First-principles data

1. ScNbB₄ (space group #71): DFT-r2SCAN hyperbolic window width 0.00 eV, absorptive part ε_2 of the interband dielectric function averaged from 800 to 2500 nm 37
2. ScPdGa (space group Pnma): DFT-r2SCAN hyperbolic window width 0.00 eV, absorptive part ε_2 of the interband dielectric function averaged from 800 to 2500 nm 28
3. Y5IrPd4 (space group P4/mmm): DFT-r2SCAN hyperbolic window width 0.00 eV, absorptive part ε_2 of the interband dielectric function averaged from 800 to 2500 nm 13
4. CaY₂CuAu₂In₃ (space group #38): DFT-r2SCAN hyperbolic window width 0.00 eV, absorptive part ε_2 of the interband dielectric function averaged from 800 to 2500 nm 35
5. Ca3Ni3In (space group Cmcm): DFT-r2SCAN hyperbolic window width 0.00 eV, absorptive part ε_2 of the interband dielectric function averaged from 800 to 2500 nm 32
6. CaCu4Ge2 (space group R-3m): DFT-r2SCAN hyperbolic window width 0.16 eV, absorptive part ε_2 of the interband dielectric function averaged from 800 to 2500 nm 27
7. Hf4CoP (space group P4/mcc): DFT-r2SCAN hyperbolic window width 0.00 eV, absorptive part ε_2 of the interband dielectric function averaged from 800 to 2500 nm 45
8. Sr₂CaRh₄Sn₃ (space group #115): DFT-r2SCAN hyperbolic window width 0.00 eV, absorptive part ε_2 of the interband dielectric function averaged from 800 to 2500 nm 34
9. Pt₂InSn (space group #59): DFT-r2SCAN hyperbolic window width 0.00 eV, absorptive part ε_2 of the interband dielectric function averaged from 800 to 2500 nm 13
10. YbPb (space group #123): DFT-r2SCAN hyperbolic window width 0.00 eV, absorptive part ε_2 of the interband dielectric function averaged from 800 to 2500 nm 43
11. TlCu₄S₃ (space group #123): DFT-r2SCAN hyperbolic window width 0.27 eV, absorptive part ε_2 of the interband dielectric function averaged from 800 to 2500 nm 3.0
12. TiNbRh₂ (space group #123): DFT-r2SCAN hyperbolic window width 0.00 eV, absorptive part ε_2 of the interband dielectric function averaged from 800 to 2500 nm 46
13. PtAl₈ (space group #139): DFT-r2SCAN hyperbolic window width 0.00 eV, absorptive part ε_2 of the interband dielectric function averaged from 800 to 2500 nm 74
14. ordered YPd₂Ge₀.₅Si₁.₅ (space group #115): DFT-r2SCAN hyperbolic window width 0.00 eV, absorptive part ε_2 of the interband dielectric function averaged from 800 to 2500 nm 29
15. In₁₄GaBi (space group #123): DFT-r2SCAN hyperbolic window width 0.00 eV, absorptive part ε_2 of the interband dielectric function averaged from 800 to 2500 nm 66
16. YCBr (space group #12): r²SCAN+rVV10 hyperbolic window width 2.08 eV, absorptive part ε_2 of the interband dielectric function averaged from 800 to 2500 nm 1.6
17. BaSr2Pd2 (space group P4/mbm): DFT-r2SCAN hyperbolic window width 0.00 eV, absorptive part ε_2 of the interband dielectric function averaged from 800 to 2500 nm 27
18. Cu₃TeS (space group #11): r²SCAN+rVV10 hyperbolic window width 0.28 eV, absorptive part ε_2 of the interband dielectric function averaged from 800 to 2500 nm 12
19. SrAuGa (space group #44): DFT-r2SCAN hyperbolic window width 0.00 eV, absorptive part ε_2 of the interband dielectric function averaged from 800 to 2500 nm 24
20. CaLaSb₄ (space group #65): r²SCAN+rVV10 hyperbolic window width 2.02 eV, absorptive part ε_2 of the interband dielectric function averaged from 800 to 2500 nm 20
21. Ni₃Cu₃Zn₂ (space group #47): DFT-r2SCAN hyperbolic window width 0.00 eV, absorptive part ε_2 of the interband dielectric function averaged from 800 to 2500 nm 37
22. InSn₄ (space group #71): DFT-r2SCAN hyperbolic window width 0.00 eV, absorptive part ε_2 of the interband dielectric function averaged from 800 to 2500 nm 45
23. Mg₂Zn₂Ga (space group #71): DFT-r2SCAN hyperbolic window width 0.00 eV, absorptive part ε_2 of the interband dielectric function averaged from 800 to 2500 nm 38
24. TaNi₇As₂ (space group #139): DFT-r2SCAN hyperbolic window width 0.00 eV, absorptive part ε_2 of the interband dielectric function averaged from 800 to 2500 nm 49
25. Mg₅In (space group #189): DFT-r2SCAN hyperbolic window width 0.00 eV, absorptive part ε_2 of the interband dielectric function averaged from 800 to 2500 nm 79
26. Ba2AgIn2 (space group C2/m): DFT-r2SCAN hyperbolic window width 0.00 eV, absorptive part ε_2 of the interband dielectric function averaged from 800 to 2500 nm 28
27. Sr₂Ag₄AuZn₃ (space group #115): DFT-r2SCAN hyperbolic window width 0.00 eV, absorptive part ε_2 of the interband dielectric function averaged from 800 to 2500 nm 33
28. CaLa2Pd4Ga3 (space group P-4m2): DFT-r2SCAN hyperbolic window width 0.00 eV, absorptive part ε_2 of the interband dielectric function averaged from 800 to 2500 nm 38
29. Ni₅CuGa₄ (space group #123): DFT-r2SCAN hyperbolic window width 0.00 eV, absorptive part ε_2 of the interband dielectric function averaged from 800 to 2500 nm 20
30. BaPdAuAl2 (space group P4/nmm): DFT-r2SCAN hyperbolic window width 0.00 eV, absorptive part ε_2 of the interband dielectric function averaged from 800 to 2500 nm 38
31. Y2Pd3Ge4 (space group Cmce): DFT-r2SCAN hyperbolic window width 0.00 eV, absorptive part ε_2 of the interband dielectric function averaged from 800 to 2500 nm 44
32. BaMg₂In₂ (space group #123): DFT-r2SCAN hyperbolic window width 0.00 eV, absorptive part ε_2 of the interband dielectric function averaged from 800 to 2500 nm 30